DFT results

formula, space group, case, theory, remark, result
Cd2 Hg3 Te7 Zn2, P1, "Ga_Hg defect (site 3 of 3), 1 out of 6", r2SCAN+D4, doubtful: it includes the strain energy of another functional's geometry, substitutional energy 0.3 eV
Cr1 Ir5, Amm2, "Cr_Ir× defect (site 1 of 5), 36-atom supercell", r²SCAN, -, mean outward relaxation of the nearest neighbours around the defect -0.035 angstrom; max. displacement of host atoms 0.100 angstrom
Bi2 Ca1 Sn2(10-11) surface, R-3m, film 11.6 angstroms in thickness, HSE, -, electron work function 4.3 eV
Ba2 Ga3 In5, P-4m2, "V_Ga× defect (4-fold site), 30-atom supercell", GGA-PBEsol, -, density of states N(E) averaged over approximately E_F ± 0.4 eV 0.312 states/eV per atom
Ga6P2AsSb3, P3m1, "neutral Ga vacancy (next to 3 As and 1 Sb), 36-atom cell", TM, "doubtful: the moment doesn't fit the electron count, so bands are partly filled on this k-mesh", total magnetization of the cell 0.630 Bohr magnetons; largest on-site spin moment 0.072 Bohr magnetons
Fe4PdNi5, Pmmm, -, HSE03, -, density of states N(E) averaged over approximately E_F ± 0.2 eV 0.364 states/eV per atom; spin polarization around the Fermi energy -42.52 %; largest on-site spin moment 3.348 Bohr magnetons
Ag2Cu2Al, P3m1, "neutral Al-on-Cu antisite (site 2 of 4), 40-atom cell", GGA-PBEsol, -, density of states N(E) averaged over approximately E_F ± 0.4 eV 0.270 states/eV per atom
YAl, Pm-3m, "(110) surface, 7.6 Å film", r2SCAN+rVV10, -, specific surface energy 1.4 J/m²
Co1 Cu1(11-20) surface, R-3m, film 3.7 angstroms in thickness, r2SCAN+rVV10, -, electron work function 4.4 eV
Fe5Al8, I-43m, "Cr substituting for Fe (13-fold site), 1 in 10", GGA-PBEsol, -, unit cell dimension a 8.740 angstrom; average distance from the dopant site to its 13 nearest neighbors 2.679 angstrom; relative change in mean atomic volume 0.521 %
Rh2 Ta1(010) surface, Cmmm, film 11.9 angstroms in thickness, r²SCAN, -, density of states N(E) averaged over approximately E_F ± 0.2 eV 0.539 states/eV per atom
Cl6 K2 Sn1 Sr1, R3, "Na_K defect (site 2 of 2), 1 out of 6", HSE, -, calculated maximum gap around the Fermi energy 4.704 eV; calculated energy gap between occupied and unoccupied states 4.704 eV
PbSn2S3, P-3m1, "(11-20) surface, 8.2 Å film", GGA-PBEsol, -, EA 3.6 eV
C1 Ge3 Lu5, P6₃/mcm, -, GGA-PBEsol, -, density of states N(E) averaged over approximately E_F ± 0.4 eV 0.525 states/eV per atom
As2 Ge2 Te5, P-3m1, "Cd_Ge defect, 12.5% Cd substitution", r2SCAN+rVV10, -, calculated maximum gap around the Fermi energy 0.487 eV; calculated energy gap between occupied and unoccupied states 0.487 eV
ZrPd2Al5, I4/mmm, -, optB88-vdW, -, density of states N(E) averaged over approximately E_F ± 0.2 eV 0.198 states/eV per atom